DFT results

Formula & Case & Functional & Remark & ¹⁷O NMR quadrupolar coupling parameter C_Q [MHz] \\
\hline
amorphous InGaZnO$_4$ with a low mass density of 5.53 g cm⁻³ & O atom (bonded to 2 Ga and 1 Zn; 2.57 Å from the defect) at an O vacancy holding two H (charge +2; as one H on metal and a hydroxyl; the missing O was bonded to 1 Ga and 2 Zn; nearest metals Ga at 2.1 Å, Zn at 2.2 Å, Zn at 2.5 Å, Zn at 3.3 Å and Ga at 3.9 Å) & LAK on r2SCAN geometries & such values missed their lab check; a learned potential made the glass & 5.11 \\